DFT results

Pt2BaP2 (I4/mmm, #139) by AM05 -> density of states within about 0.4 eV of the Fermi level 0.446 states/eV per atom
Sn2AuPd9 (P4/mmm, #123), neutral vacant Pd site (VPd) (site 2 of 4), 24-atom host supercell by mTASK -> density of states within about 0.4 eV of the Fermi level 0.681 states/eV per atom
AgAuSn (F-43m), neutral Sn interstitial, 24-atom cell by hybrid DFT (HSE06) -> density of states within about 0.4 eV of the Fermi level 0.297 states/eV per atom
In4SnMgSe8 (R3m, #160) by DFT (r2SCAN) -> density of states within about 0.4 eV of the Fermi level 0.192 states/eV per atom
RuW2B2 (P4/mbm, #127) by LAK -> density of states within about 0.4 eV of the Fermi level 0.529 states/eV per atom
Ga4CaSr (F-43m, #216), Na-for-Sr substitution (NaSr), doped with 12.5% sodium by v2-sregTM (remark: doubtful: the k-mesh, or the interpolation on it, may be too coarse) -> density of states within about 0.4 eV of the Fermi level 0.526 states/eV per atom
rutile VO2, Co-for-vanadium substitution (Co_V), doped with 12.5% cobalt by hybrid DFT (HSE06) -> density of states within about 0.4 eV of the Fermi level 0.022 states/eV per atom, spin polarisation near the Fermi level 98.40 %, net spin moment of the cell 6 μB, largest spin moment on one atom 0.858 μB
IrRuCaSi2 (I-4m2, #119), neutral vacant Ca site (VCa), 25-atom host supercell by r2SCAN-L -> density of states within about 0.4 eV of the Fermi level 0.402 states/eV per atom
Ta2Nb4CN5 (C2/m), neutral C-on-N antisite (next to 5 Nb and 1 Ta), 36-atom cell by OFR2 -> density of states within about 0.4 eV of the Fermi level 0.308 states/eV per atom
AlZnCu4 (C2/m, #12), Ga-for-Zn substitution (GaZn), on 1 of 6 sublattice sites by hybrid DFT (HSE06) (remark: doubtful) -> density of states within about 0.4 eV of the Fermi level 0.218 states/eV per atom
NiCo2Fe5 (Pm, #6), neutral vacant Co site (VCo) (8-fold site), 32-atom host supercell by hybrid DFT (HSE06) -> density of states within about 0.4 eV of the Fermi level 0.327 states/eV per atom, spin polarisation near the Fermi level -33.82 %, net spin moment of the cell 74.97 μB, largest spin moment on one atom 3.147 μB
AgSrO2 (P4/mmm, #123), Mn-for-Ag substitution (MnAg), on 1 of 8 sublattice sites by DFT (r2SCAN) -> density of states within about 0.4 eV of the Fermi level 0.118 states/eV per atom, spin polarisation near the Fermi level 4.56 %, net spin moment of the cell 3.908 μB, largest spin moment on one atom 3.280 μB
Th2Pd2In (P4/mbm), Ga substituting for In, 1 in 6 by vdW-DF2 -> density of states within about 0.4 eV of the Fermi level 0.728 states/eV per atom
V3Mo5 (Im-3m), neutral Mo vacancy (next to 2 Mo and 6 V), 32-atom cell by DFT (r2SCAN) -> density of states within about 0.4 eV of the Fermi level 0.765 states/eV per atom
Ti (C2/m, #12), substitutional Sc (ScTi) (site 1 of 2), on 1 of 36 sublattice sites by optB88-vdW -> density of states within about 0.4 eV of the Fermi level 1.478 states/eV per atom
Al4Cu2AgIr (P3m1, #156), neutral antisite Al on the Cu sublattice (AlCu) (13-fold site), 32-atom host supercell by DFT (r2SCAN) -> density of states within about 0.4 eV of the Fermi level 0.226 states/eV per atom
CuMoTi (P4/nmm, #129), Zr-for-Ti substitution (ZrTi), on 1 of 8 sublattice sites by hybrid DFT (HSE06) -> density of states within about 0.4 eV of the Fermi level 0.401 states/eV per atom
Ga3ZnRh4Sr2 (C222, #21), Sn-for-Ga substitution (SnGa) (4-fold site), on 1 of 9 sublattice sites by DFT-PBEsol -> density of states within about 0.4 eV of the Fermi level 0.384 states/eV per atom
Hf4CN3 (C2/m, #12), neutral vacant Hf site (VHf) (site 4 of 4), 48-atom host supercell by r2SCAN+SOC -> density of states within about 0.4 eV of the Fermi level 0.225 states/eV per atom
Y2MnNi4P3 (P-4m2), neutral P vacancy (4-fold site), 40-atom cell by r2SCAN+rVV10 -> density of states within about 0.4 eV of the Fermi level 0.577 states/eV per atom, spin polarisation near the Fermi level 1.21 %, net spin moment of the cell 15.41 μB, largest spin moment on one atom 3.714 μB
TaZrHfS6 (P3m1, #156), Bi-for-Ta substitution (BiTa), on 1 of 4 sublattice sites by DFT-PBEsol -> density of states within about 0.4 eV of the Fermi level 0.204 states/eV per atom
In9La2Ca (P4/mmm, #123), neutral vacant In site (VIn) (site 1 of 4), 24-atom host supercell by MS0 -> density of states within about 0.4 eV of the Fermi level 0.488 states/eV per atom
SnAu2Cu3 (C2, #5) by DFT (r2SCAN) -> density of states within about 0.4 eV of the Fermi level 0.263 states/eV per atom
Al5NiTi (P4/mmm, #123) by MS-PBEl -> density of states within about 0.4 eV of the Fermi level 0.454 states/eV per atom
GaZnRhIr (F-43m, #216), Pd-for-Ir substitution (PdIr), doped with 25% palladium by SOGGA -> density of states within about 0.4 eV of the Fermi level 0.238 states/eV per atom
Pd3PtTe8 (P-3m1, #164) by DFT-PBEsol -> density of states within about 0.4 eV of the Fermi level 0.466 states/eV per atom
MoW4C5 (P-6m2, #187), O-for-C substitution (OC) (site 1 of 3), doped with 20% oxygen by DFT-PBEsol -> density of states within about 0.4 eV of the Fermi level 0.184 states/eV per atom
GaIn2Zr3 (P4/mmm, #123) by DFT (LDA) -> density of states within about 0.4 eV of the Fermi level 0.708 states/eV per atom
Ni3Mg2B (R-3m, #166), neutral antisite B on the Ni sublattice (BNi), 24-atom host supercell by DFT (LDA) -> density of states within about 0.4 eV of the Fermi level 0.420 states/eV per atom
hexagonal Ti5Si3, Co-for-Ti substitution (CoTi) (15-fold site), on 1 of 20 sublattice sites by DFT (r2SCAN) -> density of states within about 0.4 eV of the Fermi level 0.705 states/eV per atom
YNiZn11 (P-1) by DFT-PBEsol -> density of states within about 0.4 eV of the Fermi level 0.355 states/eV per atom
CdO (Fm-3m, #225) by DFT (r2SCAN) (remark: doubtful: the average over energy may be far from the value at the Fermi level itself, and can even change the other way) -> density of states within about 0.4 eV of the Fermi level 0.208 states/eV per atom